DFT results

monoclinic ordered In$_{0.75}$Al$_{0.25}$N (space group Cm); r²SCAN; stiffness matrix element C$_{44}$: 65.1 GPa; stiffness matrix element C$_{55}$: 74.9 GPa; stiffness matrix element C$_{66}$: 60.6 GPa; stiffness matrix element C$_{15}$: 16.0 GPa; stiffness matrix element C$_{25}$: -6.8 GPa; stiffness matrix element C$_{35}$: -4.2 GPa
orthorhombic BaTeS$_{2}$ (space group Imm2); r²SCAN+rVV10 and r²SCAN; stiffness matrix element C$_{44}$: 20.7 GPa; stiffness matrix element C$_{55}$: 19.0 GPa; stiffness matrix element C$_{66}$: 8.6 GPa
monoclinic Gd$_{3}$La$_{13}$O$_{24}$ (space group C2); r²SCAN and HSE06; stiffness matrix element C$_{11}$: 185 GPa; stiffness matrix element C$_{12}$: 98.4 GPa; stiffness matrix element C$_{13}$: 82.8 GPa; stiffness matrix element C$_{22}$: 170 GPa; stiffness matrix element C$_{23}$: 99.6 GPa; stiffness matrix element C$_{33}$: 187 GPa
monoclinic Mg$_{3}$CaSi$_{4}$O$_{12}$ (space group C2); r²SCAN; stiffness matrix element C$_{46}$: 10.7 GPa
lacunar spinel GeV$_{4}$S$_{8}$; r²SCAN+U and PBEsol+U; stiffness matrix element C$_{46}$: -0.2 GPa
cubic MnCo$_{3}$S$_{4}$ (space group P$\bar{4}$3m); r²SCAN+U and HSE06; stiffness matrix element C$_{11}$: 73.1 GPa; stiffness matrix element C$_{12}$: 20.0 GPa; stiffness matrix element C$_{44}$: 22.7 GPa
AlNd2O3N (space group I4mm); r²SCAN; stiffness matrix element C$_{11}$: 334 GPa; stiffness matrix element C$_{12}$: 106 GPa; stiffness matrix element C$_{13}$: 136 GPa; stiffness matrix element C$_{33}$: 302 GPa; stiffness matrix element C$_{44}$: 132 GPa; stiffness matrix element C$_{66}$: 136 GPa
monoclinic ordered In$_{0.125}$Al$_{0.875}$N (space group Cm); r²SCAN; stiffness matrix element C$_{11}$: 368 GPa; stiffness matrix element C$_{12}$: 105 GPa; stiffness matrix element C$_{13}$: 107 GPa; stiffness matrix element C$_{22}$: 368 GPa; stiffness matrix element C$_{23}$: 133 GPa; stiffness matrix element C$_{33}$: 373 GPa
hexagonal lithium strontium phosphate (space group P6$_{1}$); r²SCAN; stiffness matrix element C$_{11}$: 122 GPa; stiffness matrix element C$_{12}$: 51.1 GPa; stiffness matrix element C$_{13}$: 47.8 GPa; stiffness matrix element C$_{33}$: 137 GPa; stiffness matrix element C$_{44}$: 51.9 GPa
monoclinic In$_{2}$Li$_{2}$GeSe$_{6}$ (space group Cc); r²SCAN+rVV10 and r²SCAN; stiffness matrix element C$_{46}$: -1.5 GPa
trigonal ordered In$_{0.5}$Ga$_{0.5}$Te$_{0.5}$Se$_{0.5}$ (space group P3m1); r²SCAN+rVV10 and r²SCAN; stiffness matrix element C$_{11}$: 69.6 GPa; stiffness matrix element C$_{12}$: 18.5 GPa; stiffness matrix element C$_{13}$: 13.8 GPa; stiffness matrix element C$_{33}$: 27.2 GPa; stiffness matrix element C$_{44}$: 10.0 GPa; stiffness matrix element C$_{14}$: 5.7 GPa
monoclinic V$_{4}$FeMnO$_{12}$ (space group C2); r²SCAN+U and HSE06; stiffness matrix element C$_{46}$: 2.1 GPa
FeP4 (space group C2221); r²SCAN; stiffness matrix element C$_{44}$: 83.1 GPa; stiffness matrix element C$_{55}$: 116 GPa; stiffness matrix element C$_{66}$: 185 GPa
orthorhombic V$_{2}$LiO$_{5}$ (space group Pmn2$_{1}$); r²SCAN+U and HSE06; stiffness matrix element C$_{11}$: 181 GPa; stiffness matrix element C$_{12}$: 38.6 GPa; stiffness matrix element C$_{13}$: 90.4 GPa; stiffness matrix element C$_{22}$: 49.3 GPa; stiffness matrix element C$_{23}$: 22.4 GPa; stiffness matrix element C$_{33}$: 172 GPa
Ag3VSe2S2 (space group Cmm2); r²SCAN+rVV10 and r²SCAN; stiffness matrix element C$_{11}$: 33.9 GPa; stiffness matrix element C$_{12}$: 26.5 GPa; stiffness matrix element C$_{13}$: 12.6 GPa; stiffness matrix element C$_{22}$: 41.1 GPa; stiffness matrix element C$_{23}$: 15.1 GPa; stiffness matrix element C$_{33}$: 48.7 GPa
monoclinic RhSi$_{3}$P$_{3}$ (space group P2$_{1}$); r²SCAN; stiffness matrix element C$_{46}$: -2.2 GPa
tetragonal GaCd$_{2}$AgTe$_{4}$ (space group I$\bar{4}$2m); r²SCAN+rVV10 and r²SCAN; stiffness matrix element C$_{11}$: 58.5 GPa; stiffness matrix element C$_{12}$: 39.0 GPa; stiffness matrix element C$_{13}$: 39.8 GPa; stiffness matrix element C$_{33}$: 56.7 GPa; stiffness matrix element C$_{44}$: 21.0 GPa; stiffness matrix element C$_{66}$: 21.3 GPa
rhombohedral bismuth nickelate (space group R3); r²SCAN+U and HSE06; stiffness matrix element C$_{11}$: 244 GPa; stiffness matrix element C$_{12}$: 126 GPa; stiffness matrix element C$_{13}$: 92.2 GPa; stiffness matrix element C$_{33}$: 166 GPa; stiffness matrix element C$_{44}$: 66.3 GPa; stiffness matrix element C$_{14}$: -3.0 GPa
Cd3ZnS4 (space group P-43m); r²SCAN; stiffness matrix element C$_{11}$: 80.1 GPa; stiffness matrix element C$_{12}$: 56.9 GPa; stiffness matrix element C$_{44}$: 29.7 GPa
orthorhombic AlIn$_{2}$N$_{3}$ (space group Cmc2$_{1}$); r²SCAN; stiffness matrix element C$_{44}$: 71.9 GPa; stiffness matrix element C$_{55}$: 69.9 GPa; stiffness matrix element C$_{66}$: 76.9 GPa
orthorhombic NbLaSr$_{2}$N$_{4}$ (space group Pmn2$_{1}$); r²SCAN; stiffness matrix element C$_{11}$: 123 GPa; stiffness matrix element C$_{12}$: 87.7 GPa; stiffness matrix element C$_{13}$: 65.5 GPa; stiffness matrix element C$_{22}$: 138 GPa; stiffness matrix element C$_{23}$: 77.6 GPa; stiffness matrix element C$_{33}$: 80.8 GPa
tetragonal ZnMgGeO$_{4}$ (space group P4$_{1}$22); r²SCAN; stiffness matrix element C$_{11}$: 315 GPa; stiffness matrix element C$_{12}$: 87.5 GPa; stiffness matrix element C$_{13}$: 141 GPa; stiffness matrix element C$_{33}$: 248 GPa; stiffness matrix element C$_{44}$: 117 GPa; stiffness matrix element C$_{66}$: 59.1 GPa
zinc-blende aluminum phosphide; r²SCAN; stiffness matrix element C$_{11}$: 137 GPa; stiffness matrix element C$_{12}$: 67.3 GPa; stiffness matrix element C$_{44}$: 67.0 GPa
monoclinic HgAg$_{2}$GeTe$_{2}$S$_{2}$ (space group C2); r²SCAN+rVV10 and r²SCAN; stiffness matrix element C$_{44}$: 18.7 GPa; stiffness matrix element C$_{55}$: 12.1 GPa; stiffness matrix element C$_{66}$: 19.2 GPa; stiffness matrix element C$_{15}$: -5.0 GPa; stiffness matrix element C$_{25}$: 0.7 GPa; stiffness matrix element C$_{35}$: 5.6 GPa
BaHgS2 (space group Pmc21); r²SCAN+rVV10 and r²SCAN; stiffness matrix element C$_{44}$: 26.5 GPa; stiffness matrix element C$_{55}$: 16.1 GPa; stiffness matrix element C$_{66}$: 19.0 GPa
rhombohedral SnIn$_{2}$NiO$_{6}$ (space group R3); r²SCAN+U and HSE06; stiffness matrix element C$_{11}$: 305 GPa; stiffness matrix element C$_{12}$: 154 GPa; stiffness matrix element C$_{13}$: 116 GPa; stiffness matrix element C$_{33}$: 232 GPa; stiffness matrix element C$_{44}$: 72.3 GPa; stiffness matrix element C$_{14}$: 7.1 GPa
stillwellite (CeSiBO$_{5}$) (space group P3$_{1}$); r²SCAN+U and HSE06; stiffness matrix element C$_{15}$: 1.6 GPa
monoclinic ordered AgTe$_{0.5}$SeS$_{0.5}$ (space group Cc); r²SCAN+rVV10 and r²SCAN; stiffness matrix element C$_{44}$: 14.1 GPa; stiffness matrix element C$_{55}$: 9.6 GPa; stiffness matrix element C$_{66}$: 13.5 GPa; stiffness matrix element C$_{15}$: 5.0 GPa; stiffness matrix element C$_{25}$: 12.1 GPa; stiffness matrix element C$_{35}$: 13.1 GPa
monoclinic NaH$_{4}$PO$_{8}$S (space group P2$_{1}$); r²SCAN+rVV10 and r²SCAN; stiffness matrix element C$_{44}$: 18.9 GPa; stiffness matrix element C$_{55}$: 16.3 GPa; stiffness matrix element C$_{66}$: 27.5 GPa; stiffness matrix element C$_{15}$: 0.6 GPa; stiffness matrix element C$_{25}$: -9.5 GPa; stiffness matrix element C$_{35}$: 0.4 GPa
cubic SnAuLa (space group F$\bar{4}$3m); r²SCAN; stiffness matrix element C$_{11}$: 128 GPa; stiffness matrix element C$_{12}$: 49.1 GPa; stiffness matrix element C$_{44}$: 25.6 GPa
BaSr3Sb2O (space group I4mm); r²SCAN+rVV10 and r²SCAN; stiffness matrix element C$_{11}$: 88.3 GPa; stiffness matrix element C$_{12}$: 25.1 GPa; stiffness matrix element C$_{13}$: 23.2 GPa; stiffness matrix element C$_{33}$: 64.2 GPa; stiffness matrix element C$_{44}$: 23.2 GPa; stiffness matrix element C$_{66}$: 38.7 GPa
orthorhombic copper gallium oxide (space group Pna2$_{1}$); r²SCAN; stiffness matrix element C$_{11}$: 86.5 GPa; stiffness matrix element C$_{12}$: 63.7 GPa; stiffness matrix element C$_{13}$: 22.3 GPa; stiffness matrix element C$_{22}$: 255 GPa; stiffness matrix element C$_{23}$: 50.5 GPa; stiffness matrix element C$_{33}$: 93.7 GPa